Computed values

## bare Ru(0001) surface, reaction Ru(chd)(CO)3 → Ru(chd)(CO)2* + CO* (Ru(chd)(CO)3 = tricarbonyl(1,3-cyclohexadiene)ruthenium) at a full inhibitor layer of 3-hexyne (bound by hexyne → C6H9* + ½ H2; 3.2 per nm²), less one molecule per cell,, lateral cell area: 1.57 nm²
rev-vdW-DF2//r2SCAN+rVV10 results
remark: not checked against measurements; other bonds change too; the inhibitors move aside, over an unknown barrier
ΔE, separated reactants → adsorbed products: -2.01 eV

## reaction Ta(cyclo[CCHCHCHCH])(Cp)* → Ta(Cp)* + cyclo[CCHCHCHCH]* on Si-terminated TaSi2(10-12)
optB88-vdW//rev-vdW-DF2 results
remark: this method puts whole depositions too far uphill
reaction energy for separately adsorbed reactants and products: -0.44 eV

## SiI* → I* + Si* on Mo(321)
r2SCAN+rVV10//rev-vdW-DF2 results
remark: not checked against measurements
reaction energy for separately adsorbed reactants and products: -2.47 eV

## the reaction chain-C6* → CCCC* + C2* on Al-terminated Al3Ta(110), chain-C6: a chain of bare carbon atoms
rev-vdW-DF2 results
remark: not checked against measurements
reaction energy for separately adsorbed reactants and products: 0.33 eV

## amorphous Zn2SiO4, reaction Zn-O + H2O → Zn-OH + H-O of one molecule with one Zn-O bond, at one 1.96 Å bond picked as typical, with the attacked Zn bonded to 4 O, and the leaving O to 1 Si and 2 Zn at angles of 113° and 121° to the bond
r2SCAN on r2SCAN+rVV10 geometries results
remark: the same calculation in r2SCAN+rVV10 missed its lab check on reaction energies; a learned potential made the glass; other bonds change too; the search is unsure in glasses with a metal
energy change on reaction, starting from the free gas and the gas-free glass (negative when favoured): 0.22 eV

## amorphous SiO2 with 4.1 OH per nm², reaction O-H* + Ru(tmm)(CO)3 → O-Ru(CO)3(tmm·H)* (Ru(tmm)(CO)3 = tricarbonyl(trimethylenemethane)ruthenium) at a full inhibitor layer of methanesulfonic acid (bound by MeSO3H + OH* → CH3SO3* + H2O; 3.4 per nm²), less one molecule per cell,, 1.45 nm² cell
rev-vdW-DF2//r2SCAN+rVV10 results
remark: not checked against measurements; one patch of a glass that a learned potential made; the slab has a lower form
ΔE, separated reactants → adsorbed products: 0.12 eV

## bare Cu(111) surface, reaction HBpin → C6H12BO2* + H* (by C-H scission; HBpin = pinacolborane), lateral cell area: 0.88 nm²
rev-vdW-DF2//r2SCAN+rVV10 results
remark: not checked against measurements
ΔE, separated reactants → adsorbed products: 0.39 eV

## the reaction Al(CH3)Cl* → AlCl* + CH3* on Al/Co-terminated CoAl(110)
rev-vdW-DF2 results
remark: this method puts whole depositions too far uphill
reaction energy for separately adsorbed reactants and products: -0.28 eV

## the reaction O2* → 2 O* on Ir(111) precovered with 2.9 PF3 per nm², 1.03 nm² cell
RPBE//rev-vdW-DF2 results
remark: not checked against measurements
reaction energy for separately adsorbed reactants and products: -2.02 eV

## reaction Rh(Cp)* → Rh* + (Cp)* on Rh(211)
optB88-vdW//rev-vdW-DF2 results
remark: this method puts whole depositions too far uphill
reaction energy for separately adsorbed reactants and products: 0.11 eV

## reaction Ni(Me-amd)* → Ni* + Me-amd* on Al/Ni-terminated NiAl(110) precovered with 12.8 Al per nm², 0.94 nm² cell, Me-amd: N,N'-dimethylacetamidinate
r2SCAN+rVV10//rev-vdW-DF2 results
remark: this method puts whole depositions too far uphill
reaction energy for separately adsorbed reactants and products: -0.48 eV

## pristine bixbyite In<sub>2</sub>O<sub>3</sub>(111), etch step HF(g) → F (on 2 In) + H (on 1 O) (HF splitting its H-F bond, starting over In and O), periodic slab with a lateral area of 1.78 nm²
rev-vdW-DF2//r2SCAN+rVV10 results
remark: not checked against measurements
reaction energy from separated reactants to product: -1.86 eV

## splitting of surface-bound MoO<sub>2</sub>(NH<sub>2</sub>)Cl into surface-bound MoO<sub>2</sub>(NH<sub>2</sub>) and one chlorine adatom on the (001) face of beta-Mo<sub>2</sub>N terminated by molybdenum and nitrogen
optB88-vdW//rev-vdW-DF2 results
remark: this method puts whole depositions too far uphill
reaction energy for separately adsorbed reactants and products: 0.44 eV

## decomposition of adsorbed Ti(NH)I4 to adsorbed TiI4 and adsorbed NH on N/Ti-terminated TiN(100)
rev-vdW-DF2 results
remark: this method puts whole depositions too far uphill; an adsorbed state has a lower form, perhaps behind a barrier
reaction energy for separately adsorbed reactants and products: 2.30 eV

## the reaction CH2NH* → CH2* + NH* on Al-terminated Al3Ti(110)
rev-vdW-DF2 results
remark: not checked against measurements
reaction energy for separately adsorbed reactants and products: -1.08 eV

## bond scission in SiH<sub>2</sub>I<sub>2</sub>* yielding SiHI<sub>2</sub>* + H* on Si-terminated TiSi(210) (axes chosen so that b < c < a)
r2SCAN+rVV10//rev-vdW-DF2 results
remark: not checked against measurements; a bond is so stretched that an adsorbate may be little more than its pieces
reaction energy for separately adsorbed reactants and products: -0.12 eV

## Ti(0001) with 5.1 Cl per nm² on its terrace, etch step *TiCl + *Cl → TiCl2(g) (the Ti is an adatom, and takes Cl from the terrace), 1.19 nm² cell
rev-vdW-DF2//r2SCAN+rVV10 results
remark: not checked against measurements; its electronic state is in doubt; r2SCAN+rVV10's magnetism here may be an artefact
reaction energy to the adsorbed products, before desorption: -0.13 eV
reaction energy to the most stable adsorbed product state found: -0.16 eV

## otherwise H-covered Si(001)-2×1 with rebonded SB steps, reaction BCl3(g) → BCl2* + Cl* (dissociative adsorption) at two neighbouring rebonded atoms at a step's foot (bare Si and bare Si), 4.73 nm² cell
r2SCAN+rVV10 results
remark: not checked against measurements
reaction energy relative to the separated reactants: -2.62 eV

## amorphous HfO<sub>2</sub> with 6.7 OH/nm², reaction O-H* + HfCp2Cl2 → O-Hf(C5H5)Cl2* + CpH (HfCp2Cl2 = dichlorobis(cyclopentadienyl)hafnium), lateral cell area: 1.19 nm²
ωB97M-V//r2SCAN+rVV10 results
remark: not checked against measurements; one patch of a glass that a learned potential made
ΔE, separated reactants → adsorbed products: -1.84 eV
net reaction energy with reactants and products at infinite separation: -1.41 eV
energy cost of desorbing the volatile by-product: 0.42 eV

## amorphous Al<sub>2</sub>O<sub>3</sub> with 7.2 OH/nm², reaction O-H* + WCl5 → O-WCl4* + HCl at a full inhibitor layer of bis(dimethylamino)dimethylsilane (bound by SiMe2(NMe2)2 + H* → SiC4H12N* + C2H7N; 1.8 per nm²), lateral cell area: 1.11 nm²
r2SCAN+rVV10 results
remark: not checked against measurements; one patch of a glass that a learned potential made; the slab has a lower form
ΔE, separated reactants → adsorbed products: -1.14 eV
net reaction energy with reactants and products at infinite separation: -1.06 eV

## the reaction RuHF4* → RuF4* + H* on Al-terminated RuAl(100)
rev-vdW-DF2 results
remark: this method puts whole depositions too far uphill
reaction energy for separately adsorbed reactants and products: -0.23 eV